{"compound": "trigonal OsFeBaO6", "space_group": "P312", "method": "r²SCAN+U", "formation energy per atom [eV atom⁻¹]": -1.8}
{"compound": "monoclinic C6H18N2O6S2Zn", "space_group": "C2/c", "method": "r²SCAN+rVV10", "formation energy per atom [eV atom⁻¹]": -0.6}
{"compound": "tetragonal AgYLa2", "space_group": "I4/mmm", "method": "DFT (r2SCAN)", "formation energy per atom [eV atom⁻¹]": -0.1}
{"compound": "orthorhombic SnGa2Se4", "space_group": "Cccm", "method": "r²SCAN+rVV10", "formation energy per atom [eV atom⁻¹]": -0.6}
{"compound": "rhombohedral NpNaPo2", "space_group": "R-3m", "method": "r²SCAN+rVV10", "formation energy per atom [eV atom⁻¹]": -1.1}
{"compound": "hexagonal AlTa4C2S", "space_group": "P-6m2", "method": "DFT (r2SCAN)", "formation energy per atom [eV atom⁻¹]": -0.7}
{"compound": "Y2ScAl", "space_group": "Imm2", "method": "DFT (r2SCAN)", "formation energy per atom [eV atom⁻¹]": -0.2}
{"compound": "C6H4N6", "space_group": "P21/c", "method": "r²SCAN+rVV10", "formation energy per atom [eV atom⁻¹]": 0.3}
{"compound": "tetragonal CuPt3Rh2", "space_group": "P4/mmm", "method": "DFT (r2SCAN)", "formation energy per atom [eV atom⁻¹]": -0.1}
{"compound": "orthorhombic Au7Ca3Ge4", "space_group": "Imm2", "method": "DFT (r2SCAN)", "formation energy per atom [eV atom⁻¹]": -0.5}
{"compound": "monoclinic Pu2AgLiSe4", "space_group": "P2/m", "method": "DFT (r2SCAN)", "formation energy per atom [eV atom⁻¹]": -1.5}
{"compound": "orthorhombic ZnCo6Fe5", "space_group": "Immm", "method": "DFT (r2SCAN)", "formation energy per atom [eV atom⁻¹]": -0.2}